Sr2PbTiO6 in P4mm, -0.5% uniaxial strain along [100]
functional: PET-MAD-S 1.6 (machine-learned potential)
mean atomic volume: 13.9 Å3/atom

Pb₂ZrHfO₆ in R3m
functional: HSE06@PBE
computed band gap Eg: 4.12 eV

rock-salt scandium mononitride in Fm3̄m, +0.5% uniaxial deformation along [001]
functional: PBEsol
density of electronic states g(E) within roughly 0.2 eV on either side of the Fermi level: 0.031 states/eV per atom
ΔE vs. the undeformed cell: 0.293 meV atom⁻¹
applied uniaxial stress (σ > 0 for tension): 1.862 GPa

TiMo₃N₄ in P2/m, biaxial ε∥ = -2.4%, (100) plane
functional: r²SCAN
lattice constant a: 5.029 Å
lattice constant b: 2.790 Å
cell parameter along the c axis: 5.487 Å
calculated density: 8.449 g/cm3
average nearest-neighbor distance: 2.125 Å
min. N–1NN distance: 2.105 Å

Ga₂AlN₃ in P3m1, biaxial ε∥ = +0.5%, (0001) plane
functional: PET-OMat-S+D3(BJ) (machine-learned potential)
ΔE vs. the undeformed cell: 0.788 meV atom⁻¹
direction-averaged in-plane stress σip (positive for tension): 2.151 GPa

tin(IV) nitride in I4̄3d
functional: PBEsol
remark: without LO-TO splitting
highest-frequency Γ mode without LO–TO splitting: 700 cm⁻¹

W₅Mo₂ in Fmmm, biaxial ε∥ = +1.5%, (001) plane
functional: EAM (force field)
ΔE vs. the undeformed cell: 11.26 meV atom⁻¹
direction-averaged in-plane stress σip (positive for tension): 7.367 GPa

3R-CuRhO₂, -0.8% uniaxial deformation along [11̄00]
functional: PBEsol
remark: doubtful
me*: 0.52 mₑ

GeSiO₄ in Cmmm, biaxial ε∥ = +1%, (001) plane
functional: PBEsol
maximum first-shell O–neighbour separation r_max: 1.950 Å
strain perpendicular to the (001) plane: -0.553 %

W₅Nb in Cmmm
functional: PBE
mean atomic volume: 16.4 Å3/atom

GaAl₂N₃ in Pm, +0.5% uniaxial deformation along [010]
functional: PBE
lattice constant a: 5.436 Å
lattice constant b: 3.165 Å
cell parameter along the c axis: 7.703 Å
calculated density: 4.153 g/cm3
average nearest-neighbor distance: 1.913 Å
min. N–1NN distance: 1.898 Å

manganese dibromide in P3̄m1
functional: rev-vdW-DF2
remark: not the ground state
calculated density: 4.505 g/cm3
average nearest-neighbor distance: 2.683 Å
lattice constant a: 3.835 Å
cell parameter along the c axis: 6.216 Å
mean distance between the manganese site and the 6 closest atoms: 2.683 Å
measured: density = 4.385 g/cm³ (298 K, specific gravity 25/4 C), a = 3.869 Å (CdI2 type)